With PET-OMAD-S+D3(BJ) (machine-learned potential), we obtain for monoclinic N4SiSnZn2 in Pc a G_Hill of 83.15 GPa, an isotropic Young's modulus in the Voigt–Reuss–Hill (VRH) scheme of 215.5 GPa, a maximum phonon frequency at Γ (simulation cell) of 834.5 cm^-1, a polycrystalline Poisson's ratio ν (Hill average) of 0.296, a polycrystalline longitudinal elastic wave velocity vl of 6.909 km s⁻¹ and a S-wave velocity of the polycrystalline material of 3.721 km s⁻¹. With SevenNet-0 (machine-learned potential), we obtain for monoclinic Al3Ca4Li5 in P2/m a G_Hill of 12.21 GPa, an isotropic Young's modulus in the Voigt–Reuss–Hill (VRH) scheme of 31.70 GPa, a maximum phonon frequency at Γ (simulation cell) of 299.2 cm^-1, a mixing enthalpy with respect to Fd-3m CaAl2 and Fd-3m CaLi2 of -11.76 meV per atom, a polycrystalline Poisson's ratio ν (Hill average) of 0.298 and a polycrystalline longitudinal elastic wave velocity vl of 5.197 km s⁻¹. Calculations on orthorhombic GdY5 in Amm2 with SevenNet-l3i5 (machine-learned potential) yield a G_Hill of 13.86 GPa, an isotropic Young's modulus in the Voigt–Reuss–Hill (VRH) scheme of 37.20 GPa, a polycrystalline Poisson's ratio ν (Hill average) of 0.342, a polycrystalline longitudinal elastic wave velocity vl of 3.376 km s⁻¹, a S-wave velocity of the polycrystalline material of 1.656 km s⁻¹ and an elastic Debye temperature θD of 172.7 K. With PET-OMat-S (machine-learned potential), we obtain for L12 FeNi3 in Pm-3m a G_Hill of 95.16 GPa, an isotropic Young's modulus in the Voigt–Reuss–Hill (VRH) scheme of 238.5 GPa, a polycrystalline Poisson's ratio ν (Hill average) of 0.253, a polycrystalline longitudinal elastic wave velocity vl of 5.739 km s⁻¹, a S-wave velocity of the polycrystalline material of 3.298 km s⁻¹ and an elastic Debye temperature θD of 490.3 K. When FeNi3 (phase not stated) is measured, the Debye temperature is 400 K (calorimetric, approximate value, specific heat). Calculations on monoclinic AlAs3GaIn2Sb in Cm with PET-OMAD-S (machine-learned potential) yield a G_Hill of 27.45 GPa, an isotropic Young's modulus in the Voigt–Reuss–Hill (VRH) scheme of 70.51 GPa, a maximum phonon frequency at Γ (simulation cell) of 347.4 cm^-1, a mixing enthalpy with respect to R3m In2GaAlSb4 and R3m In2GaAlAs4 of -0.648 meV per atom, a polycrystalline Poisson's ratio ν (Hill average) of 0.284 and an empirically estimated Vickers hardness of 4.146 GPa. Calculations on orthorhombic S3SeTeZn5 in Imm2 with PET-OMAD-S+D3(BJ) (machine-learned potential) yield a G_Hill of 29.91 GPa, an isotropic Young's modulus in the Voigt–Reuss–Hill (VRH) scheme of 78.89 GPa, a polycrystalline Poisson's ratio ν (Hill average) of 0.319, a polycrystalline longitudinal elastic wave velocity vl of 4.728 km s⁻¹, a S-wave velocity of the polycrystalline material of 2.438 km s⁻¹ and an elastic Debye temperature θD of 295.6 K. With PET-OMat-S (machine-learned potential), we obtain for triclinic NbSe8TaV2 in P-1 a G_Hill of 44.14 GPa, an isotropic Young's modulus in the Voigt–Reuss–Hill (VRH) scheme of 102.1 GPa, a maximum phonon frequency at Γ (simulation cell) of 266.9 cm^-1, a mixing enthalpy with respect to C2/m NbV3Se8 and C2/m NbTa3Se8 of -4.161 meV per atom, a polycrystalline Poisson's ratio ν (Hill average) of 0.156 and a polycrystalline longitudinal elastic wave velocity vl of 4.077 km s⁻¹. Calculations on rhombohedral AgCu in R-3m with PET-OMAD-S (machine-learned potential) yield a G_Hill of 41.45 GPa, an isotropic Young's modulus in the Voigt–Reuss–Hill (VRH) scheme of 112.6 GPa, a single-crystal elastic constant C11 of 200.6 GPa, a single-crystal elastic constant C12 of 104.0 GPa, a single-crystal elastic constant C13 of 92.02 GPa and a single-crystal elastic constant C33 of 209.6 GPa. With SevenNet-l3i5 (machine-learned potential), we obtain for Al2Cl3F3 in Fmmm a G_Hill of 46.23 GPa, an isotropic Young's modulus in the Voigt–Reuss–Hill (VRH) scheme of 114.5 GPa, a maximum phonon frequency at Γ (simulation cell) of 545.6 cm^-1, a polycrystalline Poisson's ratio ν (Hill average) of 0.238, a polycrystalline longitudinal elastic wave velocity vl of 7.242 km s⁻¹ and a S-wave velocity of the polycrystalline material of 4.246 km s⁻¹. Calculations on monoclinic Al4AsGaP4 in Cm with MACE-MPA-0 (machine-learned potential) yield a G_Hill of 42.90 GPa, an isotropic Young's modulus in the Voigt–Reuss–Hill (VRH) scheme of 111.3 GPa, a polycrystalline Poisson's ratio ν (Hill average) of 0.297, an empirically estimated Vickers hardness of 6.478 GPa, a polycrystalline longitudinal elastic wave velocity vl of 7.109 km s⁻¹ and a S-wave velocity of the polycrystalline material of 3.817 km s⁻¹. Calculations on Ba4TiFeTa2O12 in I4/mmm with SevenNet-0 (machine-learned potential) yield a G_Hill of 68.65 GPa, an isotropic Young's modulus in the Voigt–Reuss–Hill (VRH) scheme of 175.8 GPa, a maximum phonon frequency at Γ (simulation cell) of 782.6 cm^-1, a mixing enthalpy with respect to P4/mmm Ba2FeTaO6 and P4/mmm Ba2TiTaO6 of -51.97 meV per atom, a polycrystalline Poisson's ratio ν (Hill average) of 0.281 and a polycrystalline longitudinal elastic wave velocity vl of 5.625 km s⁻¹. Calculations on monoclinic GeO7Sc2Si in Cm with MACE-MPA-0 (machine-learned potential) yield a G_Hill of 59.84 GPa, an isotropic Young's modulus in the Voigt–Reuss–Hill (VRH) scheme of 158.2 GPa, a maximum phonon frequency at Γ (simulation cell) of 1013 cm^-1, a polycrystalline Poisson's ratio ν (Hill average) of 0.322, a polycrystalline longitudinal elastic wave velocity vl of 7.852 km s⁻¹ and a S-wave velocity of the polycrystalline material of 4.022 km s⁻¹. Calculations on rhombohedral Cd4S3Se2Zn in R3m with WC yield a G_Hill of 16.69 GPa, an isotropic Young's modulus in the Voigt–Reuss–Hill (VRH) scheme of 46.18 GPa, a single-crystal elastic constant C11 of 91.48 GPa and a single-crystal elastic constant C12 of 52.41 GPa. Calculations on antiperovskite Sr3SnO in Pm-3m with MACE-MPA-0 (machine-learned potential) yield a G_Hill of 36.87 GPa, an isotropic Young's modulus in the Voigt–Reuss–Hill (VRH) scheme of 87.45 GPa, a single-crystal elastic constant C11 of 87.51 GPa, a single-crystal elastic constant C12 of 25.88 GPa, a single-crystal elastic constant C44 of 41.55 GPa and a polycrystalline Poisson's ratio ν (Hill average) of 0.186. Calculations on tetragonal GePb2Se4Sn in P4/mmm with LDA yield a G_Hill of 35.55 GPa, an isotropic Young's modulus in the Voigt–Reuss–Hill (VRH) scheme of 89.13 GPa, a maximum phonon frequency at Γ (simulation cell) of 123.5 cm^-1, a polycrystalline Poisson's ratio ν (Hill average) of 0.254, a polycrystalline longitudinal elastic wave velocity vl of 3.803 km s⁻¹ and a S-wave velocity of the polycrystalline material of 2.185 km s⁻¹. With PET-OMAD-S (machine-learned potential), we obtain for hexagonal Be5Hf in P6/mmm a G_Hill of 103.7 GPa, an isotropic Young's modulus in the Voigt–Reuss–Hill (VRH) scheme of 240.5 GPa, a single-crystal elastic constant C11 of 226.2 GPa, a single-crystal elastic constant C12 of 85.16 GPa, a single-crystal elastic constant C13 of 45.35 GPa and a single-crystal elastic constant C33 of 256.7 GPa.